Crystal, Case, Method, Remark, Result
gas-phase dissociative ionization e⁻ + TePhCl → TeCl⁺ + Ph + 2 e⁻, -, ωB97M-V//ωB97X-D3(BJ), not checked against measurements, 0 K thermochemical limit for the reaction 11.57 eV
clean (110) surface of tungsten, "C atom (bonded to H and 2 C, and to 3 W of the surface) of intact adsorbed Ru(EtCp)2, adsorbate coverage of 0.88 per nm²", r²SCAN ΔSCF on r²SCAN+rVV10 geometries, "not checked against measurements; partly dissociated, with a bond stretched by over 18%", "carbon 1s core-electron binding energy plus the adsorbate-free surface's work function, relative to C bonded to H, 2 C and Ru in gas-phase bis(ethylcyclopentadienyl)ruthenium(II) (1.43, 1.43 and 2.18 Å from its heavy neighbours) -0.40 eV"